- columbium (Im-3m, No. 229), Pd solute substituting for Nb at the screw dislocation with Burgers vector 1/2⟨111⟩, b = 1/2⟨111⟩, ξ ∥ ⟨111⟩, defect repeated periodically every 8.5 Å along the line: GGA-PBEsol distance between Pd and its closest neighboring atom in the bulk 2.83 Å, q_Löwdin(Pd), bulk 0.33 e